First-principles data

bare TiN(100), reaction Mo(CO)6 → Mo(CO)5* + CO* at a full inhibitor layer of butanoic acid (bound by nPrCOOH → C4H7O2* + ½ H2; 5.6 per nm²), less one molecule per cell,, 1.78 nm² cell
functional: r²SCAN+rVV10
remark: not checked against measurements; from a constrained structure, not a true saddle
saddle-point energy relative to the isolated reactants: 0.94 eV
activation energy from the adsorbed state: 1.33 eV
change in transition-state energy due to the inhibitor (inhibited − uninhibited, most favorable site on each): 2.02 eV

amorphous SiO2 with 4.1 OH per nm², reaction O-H* + RuCpEt(CO)2 → O-Ru(C5H5)(CO)2* + C2H6 (RuCpEt(CO)2 = dicarbonyl(cyclopentadienyl)(ethyl)ruthenium) at a full inhibitor layer of bis(dimethylamino)dimethylsilane (bound by SiMe2(NMe2)2 + H* → SiC4H12N* + C2H7N; 2.1 per nm²), 1.45 nm² cell
functional: r²SCAN+rVV10
remark: not checked against measurements; a structure isn't fully relaxed; from a constrained structure, not a true saddle; one patch of a glass that a learned potential made; the slab has a lower form
saddle-point energy relative to the isolated reactants: 2.79 eV
activation energy from the adsorbed state: 3.57 eV
change in transition-state energy due to the inhibitor (inhibited − uninhibited, most favorable site on each): 2.67 eV

hydroxylated monoclinic HfO2(-111), with 2.3 terminal OH and 2.3 bridging OH per nm², reaction Ru(dmbd)(CO)3 → RuC9H10O3* (in which the surface's O-H bond parts; Ru(dmbd)(CO)3 = tricarbonyl(2,3-dimethylbutadiene)ruthenium), 1.31 nm² cell
functional: optB88-vdW//r²SCAN+rVV10
remark: not checked against measurements
reaction energy from the separated reactants to the adsorbed products: -0.87 eV

clean Cu(111) surface, reaction Ta(NtBu)(NMe2)3 → Ta(NtBu)(NMe2)2* + NMe2* (Ta(NtBu)(NMe2)3 = (tert-butylimido)tris(dimethylamido)tantalum) at a full inhibitor layer of butanethiol (bound by BuSH → C4H9S* + ½ H2; 6.1 per nm²), 10 Pa gas pressure, 1.48 nm² cell
functional: transition-state theory on optB88-vdW//r²SCAN+rVV10
remark: not checked against measurements; a higher saddle may lie on the way; a surface atom is drawn up, over an unknown barrier; from a constrained structure, not a true saddle; includes a rearrangement of the surface; with estimated vibrations
k<sub>B</sub> T² d ln k/dT for the reaction from the adsorbed state at 250 °C: 1.83 eV
log10 of the forward rate constant from the adsorbed state (s⁻¹) at 250 °C: -7.2
log10 of the forward turnover frequency in s⁻¹ at 250 °C, neglecting the reverse reaction: -16.1

clean Ru(0001) surface, (tert-butylimido)tris(dimethylamido)tantalum adsorbed on a full inhibitor layer of butanethiol (bound by BuSH → C4H9S* + ½ H2; 5.7 per nm²), 10 Pa gas pressure, 1.57 nm² cell
functional: transition-state theory on rev-vdW-DF2//r²SCAN+rVV10
remark: not checked against measurements; with estimated vibrations
log10 θ<sub>eq</sub> of the intact molecule at 250 °C, neglecting reactions: -10.6

clean Mo(110) surface, (cyclopentadienyl)indium adsorbed on a full inhibitor layer of aniline (bound by aniline → C6H6N* + ½ H2; 2.6 per nm²), less one molecule per cell,, cell footprint 1.54 nm²
functional: rev-vdW-DF2//r²SCAN+rVV10
remark: not checked against measurements
molecular ΔE<sub>ads</sub> (negative for binding): -1.68 eV

clean W(110) surface, reaction MoF6 → MoF5* + F* at a full inhibitor layer of (dimethylamino)trimethylsilane (bound by SiMe3(NMe2) → SiC5H14N* + ½ H2; 2.0 per nm²), 10 Pa gas pressure, 1.48 nm² cell
functional: transition-state theory on optB88-vdW//r²SCAN+rVV10
remark: not checked against measurements; an unconfirmed saddle; the inhibitors move aside, over an unknown barrier; with estimated vibrations
log10 of the site-normalized net reaction rate in s⁻¹ at 250 °C, with competing channels neglected: 4.2
log10 of the site-normalized net reaction rate in s⁻¹ at 400 °C, with competing channels neglected: 4.1
log10 of the site-normalized net reaction rate in s⁻¹ at 550 °C, with competing channels neglected: 4.1

β-Si3N4(0001) with 6.0 OH and 6.0 NH per nm², carrying the product of O-H* + Mo(C6H6)2 → O-Mo(C6H6)(C6H6·H)*, H2 adsorbed, cell footprint 1.50 nm²
functional: transition-state theory on rev-vdW-DF2//r²SCAN+rVV10
remark: not checked against measurements; the slab has a lower form
common logarithm of k<sub>des</sub> in s⁻¹ for the molecularly adsorbed species leaving intact at 150 °C: 12.9
common logarithm of k<sub>des</sub> in s⁻¹ for the molecularly adsorbed species leaving intact at 250 °C: 12.9
common logarithm of k<sub>des</sub> in s⁻¹ for the molecularly adsorbed species leaving intact at 350 °C: 12.9
common logarithm of k<sub>des</sub> in s⁻¹ for the molecularly adsorbed species leaving intact at 450 °C: 12.8